band alignment (HSE06, as a correction to r²SCAN+rVV10) gives the (11-20) surface of Mg3MoO6 (R-3) (remark: from the mean of two faces 0.6 eV apart; about 0.7 eV less on a face of like energy) a VBO for holes coming from CdTe (HSE06, most stable face) of 1.80 eV.